According to DFT (r2SCAN), diffusion of the interstitial C along the (113) twin boundary in C54 TiSi2 (with a the shortest axis and c the longest) (remark: not checked against measurements) has an E_seg relative to the same defect in bulk TiSi2 (negative = bound) of -1.82 eV.
At the DFT (PBEsol) level, diffusion of the interstitial H along the coincidence interface of C54 TiSi2(001) with Si-terminated 3C-SiC(111) (3 surface cells matched to 7, twisted by 10.7°, SiC under 1.6% and 1% strain, shortest axis taken as a and longest as c) (remark: the same calculation in r2SCAN missed its lab check; an idealized interface) shows an E_seg relative to the same defect in bulk TiSi2 (negative = bound) of -0.30 eV.
At the RPBE level, diffusion of the interstitial C along the coincidence interface of C54 TiSi2(001) with Ru(0001) (matched at 1:3 surface cells, rotated by 29.9°, Ru strained by 2% and 1.4%, with a the shortest axis and c the longest) (remark: the same calculation in r2SCAN missed its lab check; an idealized interface) shows an E_seg relative to the same defect in bulk TiSi2 (negative = bound) of -0.66 eV.